DFT results

revPBE gives a neutral O vacancy (VO) in Li1 O2 Sc1 [I4$_{1}$/amd] (32-atom host supercell, chemical potentials taken from the elemental phases) (remark: doubtful: it includes the strain energy of another functional's geometry) a formation energy of 6.64 eV. SevenNet-0+D3(BJ) (machine-learned potential) predicts that Ca12 Ge3 O4 Si1 [Pmm2] has a formation energy of -1.68 eV/atom.